ordered MoSSe0.5Te0.5, sheet, +0.8% equibiaxial in-plane strain
functional: DFT-PBEsol
absorbed-to-incident intensity ratio I_abs/I0 at 589 nm (free-standing film): 12.61 %
absorbed-to-incident intensity ratio I_abs/I0 at 193 nm (free-standing film): 9.959 %

ordered SnSe0.5Te0.5, sheet
functional: sX-LDA
absorbed-to-incident intensity ratio I_abs/I0 at 589 nm (free-standing film): 24.18 %
absorbed-to-incident intensity ratio I_abs/I0 at 193 nm (free-standing film): 7.664 %